Relaxed structures from a DFT study of an ordered monolayer of the amine C8H19N (R-NH2 → RNH2*, R = octyl) on bare hexagonal La2O3(0001)

They can include metastable forms, forms that only their symmetry keeps from distorting, and reference structures, such as a clean host or a free molecule. Many lattices were held, and may come from another functional. Learned potentials proposed many of the starting structures, and made any amorphous part.

A slab (16 C, 38 H, 16 La, 2 N and 24 O atoms), relaxed in rev-vdW-DF2 with the first 20 atoms held:
96
Lattice="-7.8573 0 0 0 -6.8046 0 0 0 42" pbc="T T F"
O -5.894 -5.671 1
O -1.966 -5.671 1
O -3.93 -2.268 1
O -0.001 -2.268 1
La -3.93 -4.537 1.603
La -0.001 -4.537 1.603
La -5.894 -1.135 1.603
La -1.965 -1.135 1.603
O -5.895 -3.402 3.106
O -1.966 -3.402 3.106
O -3.931 0 3.106
O -0.002 0 3.106
La -5.898 -5.674 4.585
La -1.969 -5.674 4.585
La -3.933 -2.271 4.585
La -0.005 -2.271 4.585
O -3.933 -4.539 5.241
O -0.004 -4.539 5.241
O -5.897 -1.137 5.241
O -1.969 -1.137 5.241
O -5.895 -5.67 7.027
O -1.972 -5.666 7.034
O -3.926 -2.278 7.033
O -0.01 -2.27 7.017
La -7.856 -4.535 7.7
La -3.938 -4.542 7.703
La -5.899 -1.137 7.679
La -1.962 -1.129 7.679
O -5.915 -3.369 9.129
O -1.937 -3.366 9.178
O -3.956 -0.041 9.197
O -0.005 -0.036 9.202
La -0.01 -2.274 10.63
La -3.931 -2.241 10.6
La -5.886 -5.685 10.762
La -1.931 -5.675 10.78
O -3.949 -4.488 11.234
O -7.821 -4.527 11.283
O -5.907 -1.221 11.351
O -1.977 -1.137 11.368
H -1.783 -2.958 12.914
H -3.311 -4.76 13.094
H -5.985 -0.43 13.147
N -5.678 -6.322 13.525
N -2.358 -4.891 13.476
H -4.707 -6.456 13.83
C -1.792 -3.579 13.828
H -0.736 -3.718 14.117
H -7.522 -5.68 14.258
H -2.398 -5.502 14.297
H -5.96 -3.761 14.359
H -1.697 -0.874 14.421
H -3.564 -2.567 14.544
C -6.496 -5.83 14.64
C -2.545 -2.802 14.911
C -5.927 -4.518 15.168
C -1.835 -1.508 15.319
H -4.854 -4.671 15.399
H -6.564 -6.561 15.475
H -0.815 -1.749 15.679
H -2.683 -3.444 15.803
H -3.573 -0.415 16.023
H -1.569 -5.639 16.161
H -7.699 -3.82 16.203
H -6.015 -1.935 16.15
C -6.628 -3.992 16.418
C -2.586 -0.742 16.412
C -6.001 -2.703 16.949
C -1.834 -6.34 16.976
H -6.602 -4.766 17.21
H -4.931 -2.885 17.169
H -2.817 -1.435 17.245
H -0.865 -6.676 17.393
H -3.596 -5.266 17.636
H -1.635 -3.686 17.772
H -5.988 -0.119 17.932
H -7.752 -1.944 17.972
C -2.619 -5.587 18.052
C -6.688 -2.15 18.198
C -1.88 -4.369 18.606
C -6.031 -0.88 18.737
H -2.861 -6.281 18.881
H -0.907 -4.689 19.024
H -6.693 -2.923 18.991
H -4.977 -1.095 19.002
H -3.64 -3.263 19.271
H -5.99 -5.064 19.699
C -2.671 -3.609 19.67
H -7.796 -0.063 19.678
H -2.119 -2.725 20.028
C -6.748 -0.29 19.951
C -6.068 -5.834 20.486
H -2.884 -4.248 20.542
H -6.801 -1.053 20.75
H -5.045 -6.053 20.831
H -6.622 -5.396 21.331

A slab (16 C, 38 H, 16 La, 2 N and 24 O atoms), relaxed in rev-vdW-DF2 with the first 20 atoms held:
96
Lattice="-7.8573 0 0 0 -6.8046 0 0 0 42" pbc="T T F"
O -5.894 -5.671 1
O -1.966 -5.671 1
O -3.93 -2.268 1
O -0.001 -2.268 1
La -3.93 -4.537 1.603
La -0.001 -4.537 1.603
La -5.894 -1.135 1.603
La -1.965 -1.135 1.603
O -5.895 -3.402 3.106
O -1.966 -3.402 3.106
O -3.931 0 3.106
O -0.002 0 3.106
La -5.898 -5.674 4.585
La -1.969 -5.674 4.585
La -3.933 -2.271 4.585
La -0.005 -2.271 4.585
O -3.933 -4.539 5.241
O -0.004 -4.539 5.241
O -5.897 -1.137 5.241
O -1.969 -1.137 5.241
O -5.901 -5.701 7.012
O -1.967 -5.653 7.006
O -7.846 -2.271 7.039
O -3.948 -2.255 7.075
La -7.844 -4.551 7.696
La -3.952 -4.556 7.673
La -5.916 -1.126 7.726
La -1.946 -1.113 7.677
O -0.1 -6.772 9.128
O -3.874 -6.717 9.171
O -5.868 -3.534 9.185
O -1.945 -3.38 9.223
La -1.957 -5.662 10.619
La -3.916 -2.282 10.582
La -5.855 -5.639 10.774
La -0.041 -2.31 10.761
O -5.912 -1.168 11.069
O -7.856 -4.573 11.359
O -3.85 -4.465 11.399
O -2.047 -1.086 11.37
H -1.187 -1.302 13.096
H -3.977 -0.839 13.224
H -4.348 -5.357 13.318
H -1.922 -3.537 13.399
N -5.168 -5.953 13.498
N -0.524 -1.985 13.506
H -5.668 -1.176 13.583
H -7.562 -4.494 13.932
C -4.821 -0.529 13.87
H -5.741 -5.504 14.217
C -1.272 -3.067 14.162
H -7.766 -1.509 14.172
H -1.578 -5.878 14.723
C -0.331 -4.105 14.755
H -4.141 -2.896 14.887
H -1.942 -2.689 14.961
C -4.447 -0.796 15.332
C -1.058 -5.244 15.469
H -7.519 -3.601 15.481
H -3.406 -0.478 15.529
H -5.709 -2.52 15.59
H -7.174 -6.514 15.683
C -4.632 -2.278 15.665
H -5.084 -0.19 16.002
H -1.849 -4.827 16.123
C -0.122 -6.101 16.321
H -1.233 -1.148 16.319
H -4.012 -4.794 16.535
C -4.114 -2.694 17.038
H -7.471 -5.447 17.058
H -3.027 -2.504 17.095
C -0.81 -0.443 17.058
H -5.486 -4.329 17.38
C -4.392 -4.161 17.359
H -6.824 -1.508 17.469
H -1.672 -0.048 17.629
H -0.822 -3.135 17.832
H -4.572 -2.057 17.82
C -7.74 -1.201 18.01
H -3.871 -6.721 18.194
H -2.675 -4.526 18.62
C -0.533 -2.434 18.638
C -3.776 -4.623 18.679
H -7.402 -0.515 18.811
C -4.135 -6.063 19.042
H -1.476 -2.136 19.133
H -5.231 -6.148 19.159
H -6.557 -3.494 19.166
H -4.094 -3.945 19.496
C -7.49 -3.153 19.642
H -0.131 -4.037 20.072
H -2.342 -6.51 20.2
C -3.439 -6.556 20.308
H -7.212 -2.488 20.476
H -3.708 -0.795 20.541
H -3.712 -5.936 21.178

A slab (16 C, 38 H, 16 La, 2 N and 24 O atoms), relaxed in rev-vdW-DF2 with the first 20 atoms held:
96
Lattice="-7.8573 0 0 0 -6.8046 0 0 0 42" pbc="T T F"
O -5.894 -5.671 1
O -1.966 -5.671 1
O -3.93 -2.268 1
O -0.001 -2.268 1
La -3.93 -4.537 1.603
La -0.001 -4.537 1.603
La -5.894 -1.135 1.603
La -1.965 -1.135 1.603
O -5.895 -3.402 3.106
O -1.966 -3.402 3.106
O -3.931 0 3.106
O -0.002 0 3.106
La -5.898 -5.674 4.585
La -1.969 -5.674 4.585
La -3.933 -2.271 4.585
La -0.005 -2.271 4.585
O -3.933 -4.539 5.241
O -0.004 -4.539 5.241
O -5.897 -1.137 5.241
O -1.969 -1.137 5.241
O -1.972 -5.667 7.01
O -3.932 -2.276 7.009
O -0.004 -2.268 7.034
O -5.897 -5.668 7.054
La -3.917 -4.531 7.696
La -0.025 -4.538 7.679
La -5.881 -1.148 7.683
La -1.981 -1.128 7.699
O -0.053 -6.792 9.173
O -5.877 -3.366 9.173
O -1.962 -3.397 9.175
O -3.92 -0.029 9.169
La -5.898 -5.642 10.585
La -0.017 -2.251 10.623
La -1.953 -5.697 10.763
La -3.948 -2.286 10.764
O -3.952 -4.572 11.297
O -7.795 -4.485 11.312
O -5.965 -1.056 11.302
O -1.968 -1.177 11.351
H -5.036 -1.168 13.047
N -1.644 -5.258 13.438
H -0.639 -5.047 13.416
H -2.138 -4.357 13.414
N -4.546 -1.958 13.499
H -6.365 -2.98 13.587
H -1.355 -1.147 13.912
H -4.661 -4.672 13.968
H -3.801 -1.602 14.105
C -5.529 -2.734 14.27
H -3.123 -6.292 14.466
C -2.061 -6.032 14.609
C -4.92 -4.017 14.82
C -1.266 -0.513 14.815
H -0.189 -0.279 14.938
H -5.967 -2.145 15.105
H -6.791 -4.992 15.342
H -3.963 -3.767 15.323
H -2.013 -5.434 15.543
H -5.041 -6.739 15.595
H -1.089 -3.23 15.593
C -5.826 -4.736 15.823
H -2.876 -1.431 15.932
C -1.794 -1.228 16.062
C -5.184 -5.996 16.404
C -1.105 -2.533 16.455
H -6.076 -4.041 16.648
H -0.045 -2.337 16.707
H -4.168 -5.743 16.765
H -1.742 -0.532 16.922
H -6.97 -0.132 17.204
H -2.85 -3.446 17.34
H -5.104 -1.818 17.321
H -0.92 -5.147 17.413
C -5.959 -6.645 17.549
C -1.817 -3.185 17.643
C -5.238 -1.063 18.121
C -1.138 -4.424 18.223
H -6.115 -5.902 18.355
H -1.931 -2.433 18.449
H -4.214 -0.77 18.43
H -0.155 -4.146 18.648
H -2.951 -5.415 18.849
H -6.975 -1.997 19.01
H -5.075 -3.695 19.061
H -1.051 -0.268 19.19
C -1.989 -5.105 19.297
C -5.95 -1.71 19.309
C -5.204 -2.931 19.847
C -1.309 -6.31 19.943
H -2.249 -4.364 20.076
H -6.067 -0.961 20.115
H -4.197 -2.653 20.199
H -0.372 -6.017 20.444
H -1.959 -6.787 20.693
H -5.737 -3.401 20.688

A slab (16 C, 38 H, 20 La, 2 N and 30 O atoms), relaxed in rev-vdW-DF2 with the first 25 atoms held:
106
Lattice="-9.8216 3.4023 0 0 -6.8046 0 0 0 42" pbc="T T F"
O -1.966 -5.671 1
O -7.859 -2.269 1
O -3.93 -2.269 1
O -0.001 -2.269 1
O -5.894 1.134 1
La -3.93 -4.537 1.603
La -0.001 -4.537 1.603
La -5.894 -1.135 1.603
La -1.965 -1.135 1.603
La -7.858 2.267 1.603
O -5.895 -3.402 3.106
O -1.966 -3.402 3.106
O -7.859 0 3.106
O -3.931 0 3.106
O -0.002 0 3.106
La -1.969 -5.674 4.585
La -7.862 -2.271 4.585
La -3.933 -2.271 4.585
La -0.005 -2.271 4.585
La -5.898 1.131 4.585
O -3.933 -4.539 5.241
O -0.004 -4.539 5.241
O -5.897 -1.137 5.241
O -1.968 -1.137 5.241
O -7.861 2.265 5.241
O -1.975 -5.681 7.019
O -7.864 -2.265 7.031
O -3.93 -2.276 7.043
O -0.001 -2.265 7.036
O -5.893 1.128 7.015
La -3.936 -4.554 7.704
La -0.021 -4.542 7.682
La -5.897 -1.132 7.687
La -1.967 -1.134 7.688
La -7.843 2.268 7.686
O -9.814 -3.383 9.183
O -5.919 -3.406 9.156
O -1.943 -3.426 9.16
O -7.857 0.012 9.196
O -3.944 -0.012 9.185
La -7.866 -2.27 10.639
La -3.938 -2.281 10.624
La -9.817 1.135 10.636
La -1.969 -5.685 10.753
La -5.898 1.102 10.781
O -3.939 -4.516 11.294
O -5.89 -1.195 11.32
O -1.968 -1.183 11.281
O -9.775 -1.096 11.368
O -7.906 2.308 11.357
H -0.916 -4.828 13.248
H -7.897 -0.04 13.215
H -6.782 2.161 13.27
N -1.696 -5.472 13.449
N -6.294 1.284 13.493
H -2.837 -1.09 13.602
H -0.475 -0.338 13.707
H -2.457 -4.95 13.893
H -5.893 -1.339 13.99
C -7.262 0.321 14.047
H -5.543 1.48 14.162
C -1.261 0.199 14.272
H -8.117 -2.347 14.363
C -2.412 -0.755 14.565
C -6.58 -0.865 14.715
H -1.195 -2.525 14.825
H -7.947 0.796 14.778
H -3.56 -3.333 14.943
H -3.21 -0.212 15.108
H -0.802 -6.282 15.23
C -7.614 -1.869 15.228
C -1.951 -1.949 15.398
H -6.303 -3.556 15.603
H -5.965 -0.501 15.563
C -3.076 -2.885 15.836
H -8.411 -1.322 15.771
H -8.714 2.506 15.843
C -7.055 -2.954 16.148
H -1.776 -4.557 16.284
H -3.868 -2.298 16.339
H -1.428 -1.582 16.302
H -4.191 1.425 16.373
C -8.151 -3.871 16.694
C -2.583 -3.984 16.779
H -6.513 -2.482 16.991
H -6.884 1.211 17.033
H -9.275 0.451 17.13
C -3.672 -4.946 17.251
H -8.882 -3.261 17.262
H -2.367 0.164 17.552
C -7.649 1.795 17.58
H -2.114 -3.51 17.663
H -4.445 -4.385 17.81
H -4.767 -0.672 17.754
C -8.771 0.856 18.027
C -3.131 0.724 18.123
H -7.532 -0.903 18.383
H -7.135 2.211 18.469
C -4.22 -0.234 18.606
H -9.54 1.441 18.567
C -8.29 -0.297 18.906
H -2.604 -5.648 18.993
H -3.801 -1.064 19.196
H -9.119 -0.967 19.185
H -4.959 0.289 19.235
H -7.831 0.075 19.837

A slab (16 C, 38 H, 20 La, 2 N and 30 O atoms), relaxed in rev-vdW-DF2 with the first 25 atoms held:
106
Lattice="-9.8216 3.4023 0 0 -6.8046 0 0 0 42" pbc="T T F"
O -1.966 -5.671 1
O -7.859 -2.269 1
O -3.93 -2.269 1
O -0.001 -2.269 1
O -5.894 1.134 1
La -3.93 -4.537 1.603
La -0.001 -4.537 1.603
La -5.894 -1.135 1.603
La -1.965 -1.135 1.603
La -7.858 2.267 1.603
O -5.895 -3.402 3.106
O -1.966 -3.402 3.106
O -7.859 0 3.106
O -3.931 0 3.106
O -0.002 0 3.106
La -1.969 -5.674 4.585
La -7.862 -2.271 4.585
La -3.933 -2.271 4.585
La -0.005 -2.271 4.585
La -5.898 1.131 4.585
O -3.933 -4.539 5.241
O -0.004 -4.539 5.241
O -5.897 -1.137 5.241
O -1.968 -1.137 5.241
O -7.861 2.265 5.241
O -1.962 -5.69 7.02
O -7.859 -2.258 7.033
O -3.933 -2.267 7.048
O -0.014 -2.272 7.037
O -5.897 1.131 7.008
La -3.926 -4.557 7.694
La -0.016 -4.544 7.691
La -5.897 -1.12 7.685
La -1.97 -1.138 7.697
La -7.854 2.267 7.68
O -1.98 -3.453 9.163
O -9.776 -3.406 9.186
O -5.912 -3.445 9.184
O -7.85 0.046 9.178
O -3.975 0.034 9.165
La -3.946 -2.291 10.638
La -7.858 -2.28 10.664
La -9.799 1.135 10.652
La -5.895 1.127 10.701
La -1.956 -5.668 10.76
O -1.979 -1.179 11.225
O -5.892 -1.16 11.279
O -9.774 -1.107 11.305
O -3.964 -4.518 11.358
O -7.872 2.277 11.379
H -0.7 -1.021 13.384
H -5.528 0.517 13.414
H -7.198 2.39 13.356
N -1.993 -5.469 13.452
H -2.805 -4.84 13.458
H -1.166 -4.933 13.735
H -3.047 -0.406 13.901
H -7.185 0.126 13.913
C -6.305 0.737 14.187
N -6.728 2.139 14.239
C -2.209 0.174 14.327
H -5.919 -4.047 14.352
C -0.976 -0.716 14.41
H -9.602 0.071 14.471
H -4.747 -1.488 14.715
H -0.12 -0.145 14.815
H -2.093 -2.51 14.854
C -1.24 -1.942 15.279
C -0.043 -2.877 15.449
H -6.348 -1.813 15.389
H -2.511 0.473 15.353
C -5.745 0.262 15.523
C -5.421 -1.232 15.556
H -8.662 -1.968 15.732
H -8.976 1.111 15.748
H -4.832 0.843 15.756
H -3.809 -3.45 16.136
H -1.221 -4.544 16.171
H -1.574 -1.609 16.282
H -6.473 0.507 16.319
C -0.322 -3.975 16.478
C -8.986 -1.543 16.702
H -5.416 -3.725 16.824
H -7.816 -4.057 16.906
C -4.78 -1.662 16.877
C -4.48 -3.157 16.968
H -3.847 -1.088 17.036
H -8.113 -0.988 17.096
H -0.389 -6.635 17.262
H -0.588 -3.499 17.442
H -2.964 -5.4 17.58
C -9.334 -2.686 17.658
H -5.452 -1.378 17.712
C -8.173 -3.658 17.87
C -3.84 -3.56 18.297
H -4.556 1.208 18.319
C -3.594 -5.063 18.425
H -7.322 -3.154 18.359
H -2.882 -3.017 18.424
H -8.466 2.295 18.507
H -9.655 -2.264 18.629
H -4.49 -3.226 19.13
C -2.93 -5.459 19.742
H -2.748 0.26 19.794
H -1.959 -4.951 19.864
H -3.559 -5.181 20.603
